DFT results

Ti4PAsBiSb (space group P2/m)
functional: GGA-PBEsol
θD from elastic constants: 352.3 K

Sr2MgBi2 (space group Cmc21)
functional: GGA-PBEsol
θD from elastic constants: 172.0 K

Cu2CaSiS4 (space group I-42m)
functional: GGA-PBEsol
θD from elastic constants: 266.4 K

Ti2GaN (space group R3m)
functional: GGA-PBEsol
θD from elastic constants: 632.2 K

Pt4AlGe3 (space group Pm)
functional: PET-OMAD-S (machine-learned potential)
θD from elastic constants: 266.8 K

Sr3Zn4 (space group Immm)
functional: GGA-PBEsol
θD from elastic constants: 180.5 K

Hf2PdN (space group R3m)
functional: GGA-PBEsol
θD from elastic constants: 323.4 K

Rb2ThPbS4 (space group P2/m)
functional: GGA-PBEsol
θD from elastic constants: 219.8 K

Cu2SiSe3 (space group Cmc21)
functional: GGA-PBEsol
θD from elastic constants: 293.6 K

Na3TaSe4 (space group I-42m)
functional: GGA-PBEsol
θD from elastic constants: 107.2 K

CuSnPTe (space group R3m)
functional: GGA-PBEsol
θD from elastic constants: 213.8 K

VRh (space group P2/m)
functional: HISS
θD from elastic constants: 494.4 K